| Compound | Case | Functional | Remark | Result |
|---|---|---|---|---|
| gallium arsenide | (Be_Ga–v_As) defect complex, charge 0, atom: As with 1 Be at 2.21 Å and 3 Ga at 2.45 to 2.46 Å, 2.2 Å from the defect | r2SCAN | the vacancy's electrons may be shared out unevenly | ground-state partial charge on arsenic from Bader analysis -1.03 e; shift in the QTAIM atomic charge of As from its value in the defect-free crystal -0.36 e |
| clean (110)-oriented In0.5Ga0.5As surface | surface As atom (bonded to Ga and In, and to N of the adsorbate; 1.2 Å above the adsorbate-free surface's top heavy atom) beside reacted NF3 (split into F2N (on As) and F (on Ga and In)), coverage 0.69 per nm² | r²SCAN on r²SCAN+rVV10 geometries | the alloy is an ordered stand-in; other products may be lower | initial-state Bader charge of As (no core hole) 0.03 e; final-state partial charge on As from Bader analysis, including the charge of the core hole -0.05 e |